P on Al's site in α-Al2O3 [R-3c] (charge +1, spin 1/2, about C3 symmetry, nucleus: O with 4 Al at 1.85 to 1.97 Å, 4.88 Å from the atom with the most spin, mean of 3 alike) was studied in DD-PBE0 on HSE06 geometries (remark: this charge is never the stable one), where its ¹⁷O isotropic hyperfine coupling constant equals -3.81 MHz, its anisotropic part b of the ¹⁷O hyperfine interaction (A∥ = a<sub>iso</sub> + 2b) equals -0.86 MHz, its e²qQ/h for ¹⁷O equals 2.57 MHz and its atomic spin population (Voronoi partitioning) equals 0.005 electrons. A V<sub>O</sub>-La<sub>Hf</sub> pair in baddeleyite-type HfO<sub>2</sub> (charge 0, spin 1/2, on the O site with 3 Hf at a mean 2.08 Å, about C1 symmetry, nucleus: O with 3 Hf at 2.06 to 2.17 Å, 3.72 Å from the atom with the most spin) was studied in PBEsol on HSE06 geometries, where its ¹⁷O isotropic hyperfine coupling constant equals -8.86 MHz, its anisotropic part b of the ¹⁷O hyperfine interaction (A∥ = a<sub>iso</sub> + 2b) equals -1.65 MHz, its e²qQ/h for ¹⁷O equals 1.31 MHz and its atomic spin population (Voronoi partitioning) equals 0.040 electrons. Within DD-PBE0 on HSE06 geometries, B on Si's site in α-quartz SiO2 [P3221] (charge +1, spin 1, about C2 symmetry, nucleus: O with 2 Si at 1.60 to 1.62 Å, 3.49 Å from the atom with the most spin, mean of 2 alike) (remark: a lower, rearranged state exists; HSE06, which gave the structure, may spread the hole too far) is found to have a ¹⁷O isotropic hyperfine coupling constant of -1.94 MHz, an anisotropic part b of the ¹⁷O hyperfine interaction (A∥ = a<sub>iso</sub> + 2b) of -1.23 MHz, an e²qQ/h for ¹⁷O of -5.57 MHz and an atomic spin population (Voronoi partitioning) of 0.011 electrons. Within PBEsol on HSE06 geometries, the C<sub>La</sub> defect in A-type La<sub>2</sub>O<sub>3</sub> (charge +3, spin 1, about C1 symmetry, nucleus: O with 5 La at 2.58 to 2.81 Å and 3 O at 2.73 to 2.92 Å, 4.26 Å from the atom with the most spin) (remark: a lower, rearranged state exists; not fully relaxed) is found to have a ¹⁷O isotropic hyperfine coupling constant of -12.5 MHz, an anisotropic part b of the ¹⁷O hyperfine interaction (A∥ = a<sub>iso</sub> + 2b) of -47.2 MHz, an e²qQ/h for ¹⁷O of -10.8 MHz and an atomic spin population (Voronoi partitioning) of 0.665 electrons.